First-principles data

Ni3Ga2Sb2 (C2/m), (110) surface, 10.9 Å film | DFT-PBE | mean nearest-neighbour distance 2.415 Å | film thickness (nucleus to nucleus) 9.562 Å | closest atom–atom distance 2.356 Å
HfTiN(010) surface (Cmmm), 7.5 Å thick | DFT-PBE | mean nearest-neighbour distance 2.128 Å | film thickness (nucleus to nucleus) 6.557 Å | closest atom–atom distance 2.093 Å
Fe$_6$SSe$_5$ (Pm), nanosheet, 1-layer slab | rev-vdW-DF2 (remark: doubtful) | mean nearest-neighbour distance 2.248 Å | thickness t measured between outermost atomic centres 2.836 Å | unit-cell parameter a 3.630 Å | b 10.89 Å
Ag2PAs2Br (Pmn21), (100) surface, 7.4 Å film | DFT-PBE (remark: doubtful: the cells may differ in a second way, such as a distortion that only some of them made, so their differences needn't come from the stated change) | mean nearest-neighbour distance 2.462 Å | film thickness (nucleus to nucleus) 6.679 Å | closest atom–atom distance 2.275 Å
ordered SnS$_{1.5}$Se$_{0.5}$ (Pmc2$_1$), nanosheet, 2-layer | PBE+D3(BJ) | mean nearest-neighbour distance 2.606 Å | thickness t measured between outermost atomic centres 9.061 Å | mean layer spacing 5.945 Å
Mg3Au (P63/mmc), (0001) surface, 4.3 Å film | DFT-PBE | mean nearest-neighbour distance 2.769 Å | film thickness (nucleus to nucleus) 2.827 Å | closest atom–atom distance 2.712 Å
elemental silver (Ag) (Fm$\bar{3}$m), (001) facet, 12.2 Å thick | DFT-PBEsol | mean nearest-neighbour distance 2.846 Å | film thickness (nucleus to nucleus) 10.05 Å | closest atom–atom distance 2.838 Å
orthorhombic MnP (Pnma), (001) surface, 5.9 Å film | DFT-PBE | mean nearest-neighbour distance 2.278 Å | film thickness (nucleus to nucleus) 5.176 Å | closest atom–atom distance 2.243 Å
Ti$_2$Sn$_2$TeS$_3$Se$_4$, nanosheet | DFT-PBE | mean nearest-neighbour distance 2.546 Å | thickness t measured between outermost atomic centres 3.443 Å | unit-cell parameter a 7.257 Å | b 13.22 Å | average bond length from S to its 2 closest atoms 2.444 Å | average bond length from Te to its 2 closest atoms 2.877 Å
TiSi (Cmmm), (010) surface, 6.3 Å film | DFT-PBE | mean nearest-neighbour distance 2.642 Å | film thickness (nucleus to nucleus) 4.169 Å | closest atom–atom distance 2.641 Å
La$_2$YLuO$_6$(11$\bar{2}$0) surface (P3m1), 3.8 Å thick | DFT-PBEsol | mean nearest-neighbour distance 2.148 Å | film thickness (nucleus to nucleus) 2.520 Å | closest atom–atom distance 2.088 Å
ordered Sn$_{0.5}$Ge$_{0.5}$Se$_2$ (C2/m), nanosheet, 1-layer slab | PBE+D3(BJ) | mean nearest-neighbour distance 2.612 Å | thickness t measured between outermost atomic centres 3.151 Å | unit-cell parameter a 3.716 Å | b 6.438 Å